Simulation summary

the gas-phase ligand exchange WH3(O)Cl + SiH4 → WH4(O) + SiH3Cl by transition-state theory with Eckart tunneling on PW6B95-D3(BJ)//ωB97X-D3(BJ) (remark: not checked against measurements) => decadic logarithm of the reaction rate constant in cm³ per molecule per second at 100 °C in the high-pressure limit -24.1, decadic logarithm of the reaction rate constant in cm³ per molecule per second at 200 °C in the high-pressure limit -21.4, decadic logarithm of the reaction rate constant in cm³ per molecule per second at 300 °C in the high-pressure limit -19.9, decadic logarithm of the reaction rate constant in cm³ per molecule per second at 400 °C in the high-pressure limit -18.9
gas-phase reaction Al(CH3)2F + HF → Al(CH3)F2 + CH4 by transition-state theory with Eckart tunneling on PW6B95-D3(BJ)//ωB97X-D3(BJ) (remark: the same calculation in ωB97M-V missed its lab check on rates; overstated, as the saddle lies below the reactants) => decadic logarithm of the reaction rate constant in cm³ per molecule per second at 100 °C in the high-pressure limit -10.6, decadic logarithm of the reaction rate constant in cm³ per molecule per second at 200 °C in the high-pressure limit -11.1, decadic logarithm of the reaction rate constant in cm³ per molecule per second at 300 °C in the high-pressure limit -11.4, decadic logarithm of the reaction rate constant in cm³ per molecule per second at 400 °C in the high-pressure limit -11.6
homogeneous gas reaction in which HfI4 and GeH4 swap ligands to yield HfHI3 and GeH3I by transition-state theory with Eckart tunneling on r²SCAN-D4//ωB97X-D3(BJ) (remark: not checked against measurements) => decadic logarithm of the reaction rate constant in cm³ per molecule per second at 100 °C in the high-pressure limit -31.2, decadic logarithm of the reaction rate constant in cm³ per molecule per second at 200 °C in the high-pressure limit -27.4, decadic logarithm of the reaction rate constant in cm³ per molecule per second at 300 °C in the high-pressure limit -24.9, decadic logarithm of the reaction rate constant in cm³ per molecule per second at 400 °C in the high-pressure limit -23.1
gas-phase reaction Nb(CH3O)2Cl3 + CH3OH → Nb(CH3O)3Cl2 + HCl by transition-state theory with Eckart tunneling on PW6B95-D3(BJ)//ωB97X-D3(BJ) (remark: the same calculation in ωB97M-V missed its lab check on rates) => decadic logarithm of the reaction rate constant in cm³ per molecule per second at 100 °C in the high-pressure limit -15.3, decadic logarithm of the reaction rate constant in cm³ per molecule per second at 200 °C in the high-pressure limit -15.1, decadic logarithm of the reaction rate constant in cm³ per molecule per second at 300 °C in the high-pressure limit -15.0, decadic logarithm of the reaction rate constant in cm³ per molecule per second at 400 °C in the high-pressure limit -14.9
gas-phase protolysis Ni(EtCp)2 + N2H4 → Ni(NH2NH)(EtCp) + EtCpH, EtCpH: 1-ethylcyclopentadiene by transition-state theory with Eckart tunneling on PBE0-D3(BJ)//ωB97X-D3(BJ) (remark: the same calculation in ωB97M-V missed its lab check on rates; needs a change of spin, so may be far slower) => log10 of the triplet-channel high-pressure limiting rate coefficient in cm³ molecule⁻¹ s⁻¹ at 100 °C -30.9, log10 of the triplet-channel high-pressure limiting rate coefficient in cm³ molecule⁻¹ s⁻¹ at 200 °C -27.5, log10 of the triplet-channel high-pressure limiting rate coefficient in cm³ molecule⁻¹ s⁻¹ at 300 °C -25.2, log10 of the triplet-channel high-pressure limiting rate coefficient in cm³ molecule⁻¹ s⁻¹ at 400 °C -23.6
homogeneous gas reaction in which SiHBr3 and BH3 swap ligands to yield SiH2Br2 and BH2Br by transition-state theory with Eckart tunneling on PW6B95-D3(BJ)//ωB97X-D3(BJ) (remark: not checked against measurements) => decadic logarithm of the reaction rate constant in cm³ per molecule per second at 100 °C in the high-pressure limit -18.5, decadic logarithm of the reaction rate constant in cm³ per molecule per second at 200 °C in the high-pressure limit -17.4, decadic logarithm of the reaction rate constant in cm³ per molecule per second at 300 °C in the high-pressure limit -16.7, decadic logarithm of the reaction rate constant in cm³ per molecule per second at 400 °C in the high-pressure limit -16.1
the gas-phase oxidative addition Rh(C2H4)Cp + SiHCl3 → RhH(SiCl3)(C2H4)Cp by transition-state theory with Eckart tunneling on r²SCAN-D4//ωB97X-D3(BJ) (remark: the same calculation in ωB97M-V missed its lab check on rates; overstated, as the saddle lies below the reactants; may be far slower at low pressure) => decadic logarithm of the reaction rate constant in cm³ per molecule per second at 100 °C in the high-pressure limit -11.6, decadic logarithm of the reaction rate constant in cm³ per molecule per second at 200 °C in the high-pressure limit -12.4, decadic logarithm of the reaction rate constant in cm³ per molecule per second at 300 °C in the high-pressure limit -12.9, decadic logarithm of the reaction rate constant in cm³ per molecule per second at 400 °C in the high-pressure limit -13.3
the gas-phase ligand exchange TiF4 + In(CH3)3 → Ti(CH3)F3 + In(CH3)2F by transition-state theory with Eckart tunneling on PW6B95-D3(BJ)//ωB97X-D3(BJ) (remark: not checked against measurements; a lower saddle may exist; overstated, as the saddle lies below the reactants) => decadic logarithm of the reaction rate constant in cm³ per molecule per second at 100 °C in the high-pressure limit -17.8, decadic logarithm of the reaction rate constant in cm³ per molecule per second at 200 °C in the high-pressure limit -16.0, decadic logarithm of the reaction rate constant in cm³ per molecule per second at 300 °C in the high-pressure limit -15.5, decadic logarithm of the reaction rate constant in cm³ per molecule per second at 400 °C in the high-pressure limit -15.3
homogeneous gas-phase abstraction Ru(C4H6)(C6H5C2H5) + F → Ru(cyclo[C(CHCH3)CHCHCHCHCH])(CH2CHCHCH2) + HF, PhEt: ethylbenzene by transition-state theory with Eckart tunneling on r²SCAN-D4//ωB97X-D3(BJ) (remark: not checked against measurements; in ωB97M-V at 300 °C it's limited by collisions, so only an upper bound; overstated, as the saddle lies below the reactants) => decadic logarithm of the reaction rate constant in cm³ per molecule per second at 100 °C in the high-pressure limit -9.3, decadic logarithm of the reaction rate constant in cm³ per molecule per second at 200 °C in the high-pressure limit -9.2, decadic logarithm of the reaction rate constant in cm³ per molecule per second at 300 °C in the high-pressure limit -9.2, decadic logarithm of the reaction rate constant in cm³ per molecule per second at 400 °C in the high-pressure limit -9.2
the gas-phase abstraction B(CH3)3 + OH → B(CH2)(CH3)2 + H2O by transition-state theory with Eckart tunneling on CCSD(T)//ωB97X-D3(BJ) (remark: this method's rates of abstraction were about tenfold off measurements) => decadic logarithm of the reaction rate constant in cm³ per molecule per second at 100 °C in the high-pressure limit -13.2, decadic logarithm of the reaction rate constant in cm³ per molecule per second at 200 °C in the high-pressure limit -13.0, decadic logarithm of the reaction rate constant in cm³ per molecule per second at 300 °C in the high-pressure limit -12.8, decadic logarithm of the reaction rate constant in cm³ per molecule per second at 400 °C in the high-pressure limit -12.6
vapor-phase protonolysis of Co(acac)2 with HI, yielding Co(acac)I + 4-hydroxypent-3-en-2-one, Hacac: acetylacetone (enol), acac: acetylacetonate by transition-state theory with Eckart tunneling on PBE0-D3(BJ)//ωB97X-D3(BJ) (remark: the same calculation in ωB97M-V missed its lab check on rates; overstated, as the saddle lies below the reactants) => decadic logarithm of the reaction rate constant in cm³ per molecule per second at 100 °C in the high-pressure limit -11.7, decadic logarithm of the reaction rate constant in cm³ per molecule per second at 200 °C in the high-pressure limit -12.1, decadic logarithm of the reaction rate constant in cm³ per molecule per second at 300 °C in the high-pressure limit -12.3, decadic logarithm of the reaction rate constant in cm³ per molecule per second at 400 °C in the high-pressure limit -12.4
gas-phase reaction Ru(C2H5)Cp(CO)2 + Si(OH)(NH2)3 → Ru(OSi(NH2)3)Cp(CO)2 + C2H6, second reactant: a molecular model of a silanol on nitride; surface modeled: silicon nitride by transition-state theory with Eckart tunneling on PW6B95-D3(BJ)//ωB97X-D3(BJ) (remark: not checked against measurements; another of the model's groups binds in the highest saddle, which may lie too low) => decadic logarithm of the reaction rate constant in cm³ per molecule per second at 100 °C in the high-pressure limit -38.3, decadic logarithm of the reaction rate constant in cm³ per molecule per second at 200 °C in the high-pressure limit -34.0, decadic logarithm of the reaction rate constant in cm³ per molecule per second at 300 °C in the high-pressure limit -31.1, decadic logarithm of the reaction rate constant in cm³ per molecule per second at 400 °C in the high-pressure limit -29.1